Computed values

According to r²SCAN+rVV10, nickel-site cobalt (next to 3 Ni, 6 Ru and 5 Si) in trigonal NiRuSi [P3m1] (1 in 12) (remark: doubtful: it includes the strain energy of another functional's geometry) has a substitution energy of 0.21 eV. According to EAM (force field), a (001) slab of orthorhombic MoTa<sub>5</sub>W<sub>6</sub> [Immm] (20.3 Å film) has a surface formation energy of 2.25 J m-2.